Calculated properties

amorphous In-Ga-Zn-O (In:Ga:Zn = 3:1:1), In atom (bonded to 6 O and 1 H; to 6 O without the defect; 2.11 Å from the defect) at an O vacancy with one H 2.8 Å away (charge -1; as H on metal; the missing O was bonded to 3 In; the metals nearest to the vacant site are In at 1.6 Å, In at 1.8 Å, In at 2.3 Å, In at 3.2 Å and Ga at 3.6 Å) by HSE06 on r2SCAN geometries (remark: such values missed their lab check, which had only other elements; a learned potential made the glass; it may ionize in a larger cell; metals trap two of the electrons, and in HSE06 such forms are almost never as stable as charge +1) → ¹¹⁵In quadrupole coupling C_Q (eQV_zz/h) 207 MHz
Ga-Zn-O in the amorphous phase (Ga:Zn at. ratio 5:1), O atom (bonded to 3 Ga; 3.85 Å from the defect) at interstitial H (charge -1; as a hydroxyl; nearest metals Ga at 2.4 Å, Ga at 2.5 Å, Ga at 2.5 Å, Ga at 2.6 Å and Zn at 2.6 Å) by r²SCAN (remark: such values missed their lab check; a learned potential made the glass; metals trap two of the electrons; includes a lasting rearrangement of the glass) → ¹⁷O C_Q 5.91 MHz, quadrupolar asymmetry 0.39
amorphous ZnSnO3, reaction Zn-O + NH3 → Zn-NH2 + H-O of one molecule with one Zn-O bond, at one 1.91 Å bond picked as typical, with the attacked Zn bonded to 4 O, and the leaving O to 2 Zn and 1 Sn at angles of 103° and 117° to the bond by r2SCAN+rVV10 (remark: barely checked against measurements; a learned potential made the glass; other bonds change too; probably about 0.2 eV too low, to judge by coupled cluster on molecules; the search is unsure in glasses with a metal; includes a lasting rearrangement of the glass) → energy of the transition state with respect to the separated reactants (free molecule and glass) 1.56 eV
reaction Ir(C2H4)2(Cp)* → Ir(cyclo[CCHCHCHCH])(C2H4)2* + H* on Ir(111) precovered with 3.7 NH per nm², periodic surface cell of 1.61 square nanometres by harmonic transition-state theory on r2SCAN+rVV10//rev-vdW-DF2 (remark: the same calculation in rev-vdW-DF2 missed its lab check on clean surfaces' barriers; the layer has a lower arrangement that the search missed; the layer rearranges into a lower form than its reference; the search may have missed a lower arrangement of the layer; may be too fast, as any rise to the separated fragments isn't counted) → log10 of the forward rate constant in s⁻¹ at 200 °C 11.6, log10 of the forward rate constant in s⁻¹ at 300 °C 11.8, log10 of the forward rate constant in s⁻¹ at 400 °C 11.9
2H-WSe₂, O_Se–O_Se, 2H polytype, at the measured lattice, charge 0, D3h symmetry, local vibrational mode: the 4th highest of 4, shared by the defect's O and O, 2-fold degenerate by r²SCAN → wave number within the harmonic approximation 459 cm^-1, harmonic mode frequency ω (¹⁸O/¹⁸O defect instead of ¹⁶O/¹⁶O) 433 cm^-1
gaseous SeO2Br2, name: dibromodioxoselenium by binary-encounter-Bethe (BEB) theory on G0W0 levels//ωB97X-D3(BJ) (remark: not checked against measurements) → rate coefficient for ionization by electron impact (Maxwell–Boltzmann distribution, k_BT_e = 2 eV) 2.1e-16 m³/s, rate coefficient for ionization by electron impact (Maxwell–Boltzmann distribution, k_BT_e = 3 eV) 2.2e-15 m³/s, rate coefficient for ionization by electron impact (Maxwell–Boltzmann distribution, k_BT_e = 5 eV) 1.6e-14 m³/s, rate coefficient for ionization by electron impact (Maxwell–Boltzmann distribution, k_BT_e = 10 eV) 9.1e-14 m³/s
restructured bare (001) surface of monoclinic ZrO₂ following uptake of 5.6 HCl per nm², in-plane supercell area: 1.07 nm2 by r2SCAN+rVV10 (remark: a rebuilt layer, which a real surface needn't reach) → broken backbonds per supercell 2
OH-terminated amorphous SiO₂ (4.1 OH nm⁻²), band of the symmetric C-H stretch of CH2 bonded to C and N (2 modes per cell) at the reacting site after the step O-H* + SiMe3(NEt2) → O-SiMe2(NEt2)* + CH4, slab model with a cell area of 1.5 nm² by PBEsol (remark: not checked against measurements; one small patch, and a learned potential made the glass; the product may have lower forms; rough, from few k-points) → per-cell infrared absorption intensity summed over x and y in the surface plane 49 km/mol
4H-SiC (space group P6₃mc, no. 186), O_C–Si_C, 4H polytype, charge +1, spin 1/2, on the hexagonal site of C and the quasi-cubic site of C, about Cs symmetry, nucleus: Si with 4 C at 1.86 to 1.90 Å, 3.1 Å from the atom with the most spin, mean of 2 alike by DD-PBE0 on HSE06 geometries (remark: this charge is never the stable one) → spin density integrated over the atom's Voronoi cell 0.008 electrons
monoclinic HfO2 (space group P21/c), Ba on Hf's site next to W on Hf's site, charge -2, spin 1, about C1 symmetry, nucleus: Hf with 7 O at 2.06 to 2.27 Å, 3.41 Å from the atom with the most spin by r2SCAN on HSE06 geometries → spin density integrated over the atom's Voronoi cell 0.004 electrons
Mg_6 on Si(111) terminated with 1 ML CH₃, counted as one CH₃ per top Si atom, best structure from the search, no reaction with the substrate by HSE06+D3(BJ)//r2SCAN+rVV10 (remark: the same calculation in r2SCAN+rVV10 missed its lab check; a larger cell may hold a lower, longer shape; the heaped form may be barely stable, or a saddle) → cluster binding energy per atom vs. separated adatoms on the surface (positive = bound) 0.30 eV, cluster binding energy per atom with respect to atoms in vacuum (> 0 if bound) 0.52 eV, energy to split into supported clusters of 4 and 2 atoms 0.58 eV
amorphous In-Ga-Zn-O (In:Ga:Zn = 2:1:3), O atom (bonded to 2 Ga and 1 Zn; 2.73 Å from the defect) at interstitial H (charge -1; as a hydroxyl; nearest metals Zn at 2.5 Å, Zn at 2.5 Å, In at 2.7 Å, Ga at 2.7 Å and Zn at 3.2 Å) by HSE06 on r2SCAN geometries (remark: such values missed their lab check; a learned potential made the glass; it may ionize in a larger cell; metals trap two of the electrons, and in HSE06 such forms are almost never as stable as charge +1) → ¹⁷O C_Q 5.73 MHz
GaP (space group F4̄3m, no. 216), Si substituting for P at the Ga core of the Lomer edge dislocation, Burgers vector 1/2⟨110⟩, line along ⟨110⟩, glide plane (001), core structure: 5/7 ring, one defect per 15.4 Å of line by HSE06 on r2SCAN geometries (remark: the same calculation in r2SCAN missed its lab check in Si; includes the potential of a charged line, which depends on the cell; the crystal between the cell's cores is strongly sheared) → binding energy to the dislocation in charge state -1 (positive = attractive) 0.55 eV
ZrO₂:Ba (Pca2₁, 6.25% cation-site substitution, 3.12% of O sites vacant for charge balance), film constrained in plane to the (111) net of the polar phase, biaxially strained by +2%, own lowest-energy orientation, alloy modeled by one Zr₃₀Ba₂O₆₂ SQS by r2SCAN+rVV10 (remark: the best-oriented polar phase is strongly distorted) → average effective coordination number of Ba 7.3, mean Ba bond length 2.644 Å, average effective coordination number of Zr 6.4, mean Zr bond length 2.142 Å, average effective coordination number of O 3.2, mean O bond length 2.145 Å
Ca-doped InP (F-43m, 3.1×10²⁰ cm⁻³, 1.56% of In sites substituted), periodic dopant array, charge state q = 0, cell fixed to the undoped r2SCAN+rVV10 lattice, no SOC by LAK on r2SCAN geometries (remark: not checked against measurements) → penetration of the Fermi level into the valence band of the impurity-free host with as many holes in a uniform negative background 0.105 eV
Pca2₁ Hf₀.₅Zr₀.₅O₂ with Sc on 9.38% and V on 9.38% of the cation sites, zero stress, one Hf₁₃Zr₁₃Sc₃V₃O₆₄ SQS supercell, coherent switching path through the t-phase by PBEsol (remark: not checked against measurements) → polarization switching barrier 39.4 meV per formula unit, energy difference between the reversed and initial states at fixed dopant positions 0.3 meV per formula unit, spontaneous polarization P_s (half the switched charge along c) 44.6 μC/cm²
cubic ZnS (F-43m) with Br/(Br+S) = 3.12% (8.0×10²⁰ cm⁻³), periodic charge-neutral doping, pristine r2SCAN lattice constants, SOC not included by TASK on r2SCAN geometries (remark: not checked against measurements) → free-electron count per dopant 1
Si₃Ge (P-4m2) doped with boron to 1.9×10²⁰ cm⁻³ (0.521% of the silicon sites), ordered alloy, neutral dopant array, 4 Si nearest neighbours, unrelaxed cell (undoped r2SCAN lattice), site symmetry -42m, SOC off by LAK on r2SCAN geometries (remark: the same calculation in HSE06 missed its lab check; another form is close in energy, and other methods may prefer it) → calculated Δ(E_C − E_V) on doping for the host-like band edges -0.019 eV
the reaction Al(C2H5)2* + NiCl2* → Al(C2H5)2Cl* + NiCl* on Al-terminated NiAl(100) by r2SCAN+rVV10//rev-vdW-DF2 (remark: the same calculation in rev-vdW-DF2 missed its lab check) → transition-state energy relative to the separately adsorbed reactants 0.70 eV
outward hopping of H atoms at the RhAl(110) surface with Al/Rh termination, 10.6 H/nm² adlayer (8/cell), weakest-bound atom, 2.15–4.3 Å deep → subsurface ≤ 2.15 Å deep, most stable site of each range, rest on the surface by RPBE on rescaled rev-vdW-DF2 geometries (remark: not checked against measurements; not the effective barrier, as the route passes a lower minimum that would trap the atom) → energy of the saddle point relative to the starting site, without zero-point energy 0.20 eV
HBr on an initially clean (100) surface of TaC, coverage 0.78 per nm², reacted: split into Br (on Ta) and H (on Ta), 1 Br-H bond opened by r2SCAN+rVV10 (remark: this method missed its lab check) → reactive adsorption energy from the gas (negative if exothermic) -1.95 eV
Al3Hf (space group I4/mmm), free-standing 2.88 nm thick (001) film, D022 structure, 13 atomic layers, both faces Al-terminated, 300 K, current along [110] by PBEsol on rescaled r2SCAN geometries (remark: not checked against measurements) → G_ball/W 14.5 G₀/nm, Sharvin conductance per unit area 0.390 ×10¹⁵ S/m², area-normalized ballistic conductance relative to bulk 0.843, bulk-normalized conductivity (CRTA, same τ as bulk) 0.659
an O vacancy with added Cl near the interface of amorphous HfO2 on amorphous SiO2, 1.2 Å into the amorphous HfO2 from interface 1 by r²SCAN (remark: one site in one model; a metastable level in HSE06; the glass itself may hold the carrier; the same calculation in HSE06 missed its lab check) → E_t − E_v (0/-1), a-HfO₂ 3.92 eV
In-Zn-O in the amorphous phase (In:Zn at. ratio 1:1), Zn atom (neighbours O at 1.99, 2.01, 2.03 and 2.08 Å; nearest metal Zn at 2.96 Å; 2.26 Å from the defect) at interstitial H (charge +1; as a hydroxyl; nearest metals Zn at 2.3 Å, Zn at 2.3 Å, Zn at 2.6 Å, In at 2.6 Å and In at 2.8 Å) by r²SCAN (remark: not checked against measurements; a learned potential made the glass; without the cell's charged background, about 0.2 eV higher per unit of positive charge; with the core hole its sign may differ) → Zn 1s XPS binding energy shift (initial-state approximation) referenced to the mean of all Zn sites in the defect-free film 0.46 eV, initial-state Zn 1s core-level binding energy shift relative to the same atom in the defect-free structure 0.37 eV